First-principles data

compound, case, theory, remark, FK-model width of a shear domain boundary [nm]
a bilayer of MoSSe (Se-Mo-S from the bottom) on MoSSe (S-Mo-Se from the bottom) sliding from AbA BcB to AbA CaC stacking, "at +4% biaxial strain, sites lettered from the bottom, anions in capitals", r2SCAN+rVV10, this method missed its lab check, 3.65